| crystal | symmetry | system | theory | fraction of the mode's kinetic energy localized on the defect's Si atom | fraction of the mode's kinetic energy on one O atom 1.68 Å from the defect Si atom | proportion of the vibrational mode's kinetic energy carried by an O neighbour 1.65 Å away from the Si of the defect (greatest share of 3 such neighbours) | mode kinetic energy fraction on O at 1.65 Å from the defect Si atom (2nd highest value among 3 such neighbors) | fraction of the mode's kinetic energy on an O atom 1.65 Å from the defect's Si (3rd largest fraction among 3 such atoms) | polar angle θ of the displacement relative to c (defect Si) [degrees] |
|---|---|---|---|---|---|---|---|---|---|
| hexagonal La₂O₃ | P-3m1 | Si-on-La substitution (Si_La), charge +1, nearly C3v symmetry, local vibrational mode: the 3rd highest of 3, mainly a stretch of O-Si | r²SCAN | 0.36 | 0.17 | 0.16 | 0.15 | 0.14 | 2 |